- silver nickel oxide Ag2NiO2 [No. 166]: LDA (remark: doubtful) spin polarisation near the Fermi level 14.06 %